First-principles data

Within r²SCAN, Ba2Fe3O7 (I-4, #82) is found to have a magnetic moment of 0.0 μB per atom.
Within r²SCAN, TaV2Be16C10 (P4/mmm) is found to have a magnetic moment of 0.0 μB per atom.
VS2F (Cmcm) was studied in r²SCAN+rVV10, where its magnetic moment equals 0.0 μB per atom.
Within r²SCAN, Na3In2 (I213, #199) is found to have a magnetic moment of 0.0 μB per atom.
Within r²SCAN, LiNi2O4 spinel (remark: the magnetic order is undecided) is found to have a magnetic moment of 0.0 μB per atom.
Within r²SCAN, tungsten dioxide (WO2) (Pnma, #62) is found to have a magnetic moment of 0.0 μB per atom.
AlV2O4 (C2/m, #12) was studied in r²SCAN+U, where its magnetic moment equals 0.0 μB per atom.
LiZnTiF7 (R3, #146) was studied in r²SCAN, where its magnetic moment equals 0.0 μB per atom.
BaCr2RuO6 (P-1) was studied in r²SCAN+U (remark: the magnetic order is undecided), where its magnetic moment equals 0.4 μB per atom.
Within r²SCAN, Hf3TiN5 (P21/m, #11) is found to have a magnetic moment of 0.0 μB per atom.
LaCuSiTe4 (Cc, #9) was studied in HSE06+D3, where its magnetic moment equals 0.0 μB per atom.
VN2O7 (P-1) was studied in r²SCAN+U+rVV10, where its magnetic moment equals 0.0 μB per atom.
Within r²SCAN, BiZr2O2 (I4/mmm, #139) is found to have a magnetic moment of 0.0 μB per atom.
Within r²SCAN, Ag2CuF6 (P2/m, #10) is found to have a magnetic moment of 0.0 μB per atom.
Mo3BN5 (P1) was studied in r²SCAN (remark: the magnetic order is undecided), where its magnetic moment equals 0.0 μB per atom.
BeGeW2Te6 (P21, #4) was studied in r²SCAN+rVV10, where its magnetic moment equals 0.0 μB per atom.
Ti2MnNiGe2 (P21/m, #11) was studied in r²SCAN+rVV10, where its magnetic moment equals 0.0 μB per atom.
MnFeHfN3 (P21/m) was studied in r²SCAN, where its magnetic moment equals 0.0 μB per atom.
Within r²SCAN, Ba3MgTe4 (Pnma, #62) is found to have a magnetic moment of 0.0 μB per atom.
Ni8MnAlO8(BO3)2 (Pm, #6) was studied in HSE, where its magnetic moment equals 0.2 μB per atom.
α-quartz silica (P3121, #152) was studied in r²SCAN+U, where its magnetic moment equals 0.0 μB per atom.
BaAl2O3(TeO3) (P212121) was studied in r²SCAN, where its magnetic moment equals 0.0 μB per atom.
BeCrO3 (Pmn21, #31) was studied in r²SCAN (remark: the magnetic order is undecided), where its magnetic moment equals 0.4 μB per atom.
Na4AlNH4 (R3m, #160) was studied in r²SCAN+rVV10, where its magnetic moment equals 0.0 μB per atom.